First-principles data

The (10-10) surface of BaCuO2 [P3121] (16.3 Å film) was studied in PBEsol, where its surface formation energy equals 0.7 J m⁻². Within PBEsol, a neutral Ni monovacancy (V_Ni) (next to 4 Co, 4 Fe and 4 Pt) in Fe2CoPt3Ni2 [Pmmm] (32-atom cell) is found to have a density of states within about 0.4 eV of the Fermi energy of 0.843 states/eV per atom, a spin polarization around the Fermi energy of -37.53 %, a net μ_spin per cell of 40.55 μB and a largest local magnetic moment (spin contribution) of 3.072 μB. Within HSE06, the SrGeV2O8 (100) surface [C2/m] (8.4 Å film) is found to have a mean NN distance of 1.740 Å, a slab thickness between the outermost nuclei of 7.668 Å and a minimum atomic pair distance r_min of 1.596 Å. Ga-site Sn (Sn_Ga) (site 2 of 2) in manganese gallate [I-4] (1 in 10) was studied in r²SCAN, where its substitutional energy equals 2.7 eV. Within PBEsol, a neutral Hf vacancy in HfN [P63/mmc] (36-atom cell) is found to have a density of states within about 0.4 eV of the Fermi energy of 0.243 states/eV per atom. The (100) surface of Cd2SSe [Pmmn] (9.7 Å film) was studied in MS-PBEl, where its calculated band gap equals 0.0 eV. Within HSE06, the sodium ozonide (010) surface [Imm2] (8.1 Å film) is found to have a density of states within about 0.2 eV of the Fermi energy of 0.222 states/eV per atom. Within rVV10, a two-dimensional crystal of bismuth sulfobromide [P2_1/m] (1 layer) is found to have a harmonic mean of the directional hole effective masses of 1.056 m0. Within PBEsol, the Mn8N (111) surface [Fm-3m] (16.5 Å film) (remark: doubtful) is found to have a density of states within about 0.2 eV of the Fermi energy of 0.873 states/eV per atom, a spin polarization around the Fermi energy of -27.88 % and a largest local magnetic moment (spin contribution) of 2.765 μB. chalcopyrite zinc silicon arsenide [I-42d] was studied in PBEsol, where its CBM effective mass equals 0.34 m0. Within HSE06, LaScAgGa [F-43m] is found to have a density of states within about 0.4 eV of the Fermi energy of 0.594 states/eV per atom. Within PBEsol+D3(BJ)-ATM, P-site Se (Se_P) in SrYPt2P2 [P-3m1] (1 in 8) is found to have a density of states within about 0.4 eV of the Fermi energy of 0.294 states/eV per atom.